Formula	System	Theory	Remark	Penetration barrier through the adlayer, relative to the gas-phase molecule [eV]
MoCl4* on Si-terminated Mo3Si(110) precovered by CH3* at 7.4 nm⁻²	periodic surface cell of 1.35 square nanometres	optB88-vdW//rev-vdW-DF2	the layer has a lower arrangement that the search missed; a rough estimate, and no saddle; the path's top lies elsewhere	0.50